Computed values

LaSAt (space group R-3m), arsenic-on-sulfur substitution, 1 out of 8
functional: MS1
total spin magnetic moment of the cell: 1 μB
largest local spin magnetic moment μ_spin: 0.276 μB